DFT results

* La2SnTe (P4/mmm): r²SCAN enthalpy of formation -1.43 eV/atom
* Ti-Nb-Ru compound TiNbRu2 (P4/mmm): PBEsol enthalpy of formation -0.47 eV/atom
* Sm2Gd2Cu2TiO10 (P21/c): r2SCAN+U enthalpy of formation -3.04 eV/atom
* PbPoS3 (R3c): r2SCAN+rVV10 enthalpy of formation -0.24 eV/atom
* thallium cadmium telluride Tl4CdTe3 (I4/mcm): r2SCANh enthalpy of formation -0.37 eV/atom
* barium nickel hydride Ba4Ni3H12 (Im-3m): PBEsol enthalpy of formation -0.47 eV/atom
* copper mercury indium telluride CuHgInTe3 (P21): HSE06 enthalpy of formation -0.37 eV/atom
* Sc2ON (P4/nmm): r²SCAN enthalpy of formation -2.73 eV/atom